{"compound": "rubidium plutonium tantalum oxide (Rb2PuTa3O12)", "space_group": "R-3m", "method": "DFT (r2SCAN)", "CBM effective mass [m_0]": 2.00}
{"compound": "radium ytterbium bismuth oxide (Ra2YbBiO6)", "space_group": "Fm-3m", "method": "DFT (r2SCAN)", "CBM effective mass [m_0]": 6.20}
{"compound": "sodium calcium manganese fluoride (Na2CaMnF6)", "space_group": "R3", "method": "r2SCAN+U", "CBM effective mass [m_0]": 0.58}
{"compound": "PbAl2I2Br6", "space_group": "C2/m", "method": "r2SCAN+rVV10", "CBM effective mass [m_0]": 1.00}
{"compound": "C10H10N4", "space_group": "P21212", "method": "r2SCAN+rVV10", "CBM effective mass [m_0]": 7.00}
{"compound": "KTl2BS3", "space_group": "P2_1/m", "method": "r2SCAN+rVV10", "CBM effective mass [m_0]": 0.53}
{"compound": "KHg(CN)2I", "space_group": "Cmcm", "method": "r2SCAN+rVV10", "CBM effective mass [m_0]": 0.80}
{"compound": "RbKTeO4", "space_group": "Ama2", "method": "DFT (r2SCAN)", "CBM effective mass [m_0]": 0.66}